We ran HSE06 + SOC on an In0.1875Al0.8125As0.1875P0.8125/AlAs0.25P0.75 heterostructure grown on AlAs0.25P0.75(110) and found that its conduction band offset (AlAs0.25P0.75 relative to In0.1875Al0.8125As0.1875P0.8125) is -0.014 eV, its valence band offset (In0.1875Al0.8125As0.1875P0.8125 relative to AlAs0.25P0.75) is 0.148 eV, its computed energy gap of In0.1875Al0.8125As0.1875P0.8125 is 1.983 eV and its computed energy gap of AlAs0.25P0.75 is 2.117 eV.